We ran a constant relaxation time in r2SCAN with spin-orbit coupling on cubic Cu3TaTe2Se2 in #216 (temperature: 900, doping: 19) and found that its CRTA Seebeck coefficient α at 900 K for 10¹⁹ cm⁻³ electron doping is -533 μV K⁻¹ and its thermoelectric power from the band structure alone for 10¹⁹ holes/cm³ at 900 K is 479 μV K⁻¹.

When rhombohedral Sc5Ta2B12 in #166 is calculated with r2SCAN meta-GGA, the crystal density is 6.02 g/cm³, the decomposition energy (negative if stable) is 38 meV atom⁻¹, the cohesive energy is 6.68 eV per atom and the total DOS at the Fermi energy is 0.27 per eV per atom.

We ran r2SCAN, from the optical spectrum on trigonal CaY5P2S4 in #164 and found that its plasma frequency of the Drude term is 4.20 eV.

We ran r2SCAN+rVV10 on the (001) surface of K2MnV2O7 in P42/mnm and found that its surface energy γ is 0.5 J m-2.

We ran r2SCAN+rVV10 on orthorhombic CsHgSb in #63 and found that its formation enthalpy is -0.4 eV per atom.

We ran r2SCAN meta-GGA on LaB3O6 in C2 and found that its magnetic moment is 0.0 μ_B/atom.

We ran r2SCAN+U on monoclinic Na3Li2Cu3Ti4O12 in #12 and found that its crystal density is 4.14 g/cm³ and its decomposition energy (negative if stable) is 24 meV atom⁻¹.

When tetragonal TiCu3Si in #129 is calculated with r2SCAN meta-GGA, the V/N is 13 Å³/atom.